PBE0@PBE gives the B2 RbBr (110) surface (t_film = 17.3 Å) a CBM depth below vacuum of 0.88 eV.